[r2SCAN+rVV10] triclinic MnTa2F12 (No. 2), atomically thin sheet, 1 monolayer: max. atomic spin moment m_s = 4.422 μ_B
[HSE06] MnRh5Se8 (I-4m2) (remark: doubtful): max. atomic spin moment m_s = 4.167 μ_B